PBEsol run on tetragonal PbBi2Ta2O9 (remark: without LO-TO splitting) finished: highest-frequency Γ mode without LO–TO splitting = 769 cm-1
r2SCAN run on Sr2SnS3 in C2/m finished: heat of formation = -1.75 eV atom⁻¹
r2SCAN run on BaYFe4O7 in I-4 finished: DOS near EF (about ±0.4 eV) = 0.351 states/eV per atom, spin polarisation in the vicinity of the Fermi level = -100 %, largest single-site spin moment (m_max) = 3.722 Bohr magnetons
PBEsol run on CuGaSiSe4 in Ama2 finished: heat of formation = -0.39 eV atom⁻¹